Calculated properties

- H/Si0.5Ge0.5(100)-(2×1) with two H per dimer, one on each atom, surface Si atom (bonded to 3 Ge, and to Mg of the adsorbate; 0.1 Å above the adsorbate-free surface's top heavy atom) beside the adsorbed product of the step Si-H* + MgCp2 → Si-Mg(C5H5)* + CpH, adsorbed at an areal density of 0.82/nm²: r2SCAN+rVV10 (remark: one random arrangement of the alloy; the product may have lower forms) smallest bond length d(Si–Ge) 2.40 Å, max. Si-Ge bond distance 2.46 Å, Si(surface)-Mg(adsorbate) bond distance 2.55 Å